First-principles data

## a-HfO<sub>2</sub> with F coverage of 6.7 nm⁻², surface Hf atom (bonded to 3 O and 3 F, and to S of the adsorbate; 2.7 Å below the adsorbate-free surface's top heavy atom) beside intact adsorbed EtSH, θ = 0.84 nm⁻²
HSE06 ΔSCF on r2SCAN+rVV10 geometries results
remark: its lab check passed, but had no case like this; one small patch, and a learned potential made the glass; the surface is metastable, as it has a lower form; less sure for a transition metal in a compound
core-level Hf 4f7/2 binding-energy shift (relative to the substrate's own line): 0.65 eV